Simulation summary

When a P-3m1 CaMg2N2(10-11)/R-3c Al2O3(01-12) stack, coincidence cell 2 is calculated with r2SCAN+rVV10 with HSE06 band edges, the VBM of CaMg2N2 relative to Al2O3 is 2.82 eV and the CBM of CaMg2N2 relative to Al2O3 is -2.07 eV.
When P63/m Ba4Ta2O9(0001) on I41/amd YVO4(110) is calculated with r2SCAN+rVV10 with HSE06 band edges, the VBM of Ba4Ta2O9 relative to YVO4 is 1.02 eV and the CBM of Ba4Ta2O9 relative to YVO4 is 2.16 eV.
When an I4/mmm Ba2SnO4(001)/F-43m ZnTe(110) stack is calculated with r2SCAN+rVV10 with HSE06 band edges, the VBM of Ba2SnO4 relative to ZnTe is -2.45 eV and the CBM of Ba2SnO4 relative to ZnTe is -0.0645 eV.
When a Pnma Sb2Se3(100)/P4/nmm LaCuOSe(102) stack is calculated with r2SCAN+rVV10 with HSE06 band edges, the VBM of Sb2Se3 relative to LaCuOSe is -0.821 eV and the CBM of Sb2Se3 relative to LaCuOSe is -2.10 eV.
We ran r2SCAN+rVV10 with HSE06 band edges on a Cmcm NaAlF4(010)/Immm Rb2PtS2(001) stack, coincidence cell 2 and found that its VBM of NaAlF4 relative to Rb2PtS2 is -6.27 eV and its CBM of NaAlF4 relative to Rb2PtS2 is 0.615 eV.
When a Pnma LaLuO3(100)/P4_2/mnm SnO2(100) stack is calculated with r2SCAN+rVV10 with HSE06 band edges, the VBM of LaLuO3 relative to SnO2 is 0.779 eV and the CBM of LaLuO3 relative to SnO2 is 4.48 eV.
We ran r2SCAN+rVV10 with HSE06 band edges on a R-3 CaSnF6(01-12)/Cmcm Ta3N5(001) stack and found that its VBM of CaSnF6 relative to Ta3N5 is -6.45 eV and its CBM of CaSnF6 relative to Ta3N5 is -0.712 eV.
We ran r2SCAN+rVV10 with HSE06 band edges on a R-3m Sb2Te3(0001)/Fd-3m Si(100) stack, coincidence cell 4 and found that its VBM of Sb2Te3 relative to Si is 0.242 eV and its CBM of Sb2Te3 relative to Si is -0.662 eV.